{"compound": "In5AlN6", "space_group": "#156", "system": "carbon at the nitrogen position (site 1 of 6), substitution level 1/18", "method": "MACE-MPA-0 (machine-learned potential)", "ΔE_sub [eV]": 1.8}